## Ti3VO8 (space group P-4m2, #115)
GGA-PBE results
a: 3.781 Å
unit-cell edge length c: 9.620 Å
ρ: 3.894 g/cm³
⟨dNN⟩: 1.934 Å
min. V–1NN distance: 1.923 Å
largest V–ligand distance in the first coordination shell: 1.950 Å

## Mo2Fe (space group Fmmm, #69)
GGA-PBE results
a: 3.147 Å
lattice parameter b: 4.274 Å
unit-cell edge length c: 12.87 Å
ρ: 9.508 g/cm³
⟨dNN⟩: 2.604 Å
min. Fe–1NN distance: 2.604 Å

## ordered Al2Se1.5Te1.5 (space group P2/m, #10)
PBE+D3(BJ) results
a: 6.625 Å
lattice parameter b: 3.762 Å
unit-cell edge length c: 9.625 Å
ρ: 5.037 g/cm³
⟨dNN⟩: 2.572 Å
conventional unit cell angle β: 91.10 deg

## ordered Si1.5Ge0.5C (space group P3m1, #156), at 3 GPa
rev-vdW-DF2 results
a: 3.009 Å
unit-cell edge length c: 20.59 Å
ρ: 3.721 g/cm³
⟨dNN⟩: 1.968 Å
min. Ge–1NN distance: 2.479 Å
largest Ge–ligand distance in the first coordination shell: 2.520 Å

## GaIn2As3 (space group Cmcm), at 3 GPa
GGA-PBEsol results
a: 4.105 Å
lattice parameter b: 25.26 Å
unit-cell edge length c: 5.532 Å
ρ: 6.068 g/cm³
⟨dNN⟩: 2.557 Å
min. In–1NN distance: 2.653 Å

## TiNbRu2 (space group Fm-3m, #225)
GGA-PBEsol results
a: 6.187 Å
ρ: 9.619 g/cm³
⟨dNN⟩: 2.679 Å
min. Nb–1NN distance: 2.679 Å
largest Nb–ligand distance in the first coordination shell: 2.679 Å

## HfMoO5 (space group Pm, #6), -3% uniaxial strain along [100]
GGA-PBE results
a: 3.845 Å
lattice parameter b: 3.801 Å
unit-cell edge length c: 6.660 Å
ρ: 6.115 g/cm³
⟨dNN⟩: 1.891 Å
min. O–1NN distance: 1.768 Å

## Hf2TiCN2 (space group P3m1, #156)
GGA-PBE results
a: 3.190 Å
unit-cell edge length c: 7.722 Å
ρ: 10.86 g/cm³
⟨dNN⟩: 2.217 Å
min. N–1NN distance: 2.213 Å
largest N–ligand distance in the first coordination shell: 2.327 Å

## Rb2Mg2SbBi (space group P4mm, #99), +2% uniaxial strain along [001]
GGA-PBE results
a: 4.946 Å
unit-cell edge length c: 8.911 Å
ρ: 4.192 g/cm³
⟨dNN⟩: 3.245 Å
min. Sb–1NN distance: 2.974 Å
largest Sb–ligand distance in the first coordination shell: 2.974 Å

## V2O5, two-dimensional crystal, +3% uniaxial strain along a shortest lattice vector
GGA-PBE results
a: 3.691 Å
lattice parameter b: 11.04 Å
⟨dNN⟩: 1.706 Å
distance between the outermost atomic planes: 4.501 Å
min. V–1NN distance: 1.574 Å
largest V–ligand distance in the first coordination shell: 1.574 Å

## HfW2N3 (space group P-3m1), at 16 GPa
GGA-PBE results
a: 3.036 Å
unit-cell edge length c: 7.711 Å
ρ: 15.86 g/cm³
⟨dNN⟩: 2.152 Å
min. W–1NN distance: 2.131 Å
largest W–ligand distance in the first coordination shell: 2.221 Å

## Cd4HgTe5 (space group R3m), -0.8% biaxial strain in the (0001) plane
GGA-PBEsol results
a: 4.561 Å
unit-cell edge length c: 56.58 Å
ρ: 6.295 g/cm³
⟨dNN⟩: 2.804 Å
min. Cd–1NN distance: 2.802 Å
largest Cd–ligand distance in the first coordination shell: 2.812 Å